Simulation summary

Within r²SCAN, CsCl-type ScAl(110) capped with a thin melt-quenched Al$_2$O$_3$ layer (layer of 51 atoms per nm², mean of 2 samples, 128 Å² surface cell) (remark: not checked against measurements; a learned potential made the layer; the bare face reconstructs in this cell) is found to have a k∥-conserving fraction of electron reflection of 0.65 and an electron interband reflection coefficient of 0.19. Copper diffusion via vacancies in vanadium nitride (VN) [P$\bar{6}$m2, no. 187] (on N's site, paired with a vacancy of N) was studied in optB86b-vdW on r²SCAN geometries (remark: the same calculation in r2SCAN missed its lab check; an upper bound), where its activation energy of diffusion at a fixed vacancy concentration equals 2.18 eV.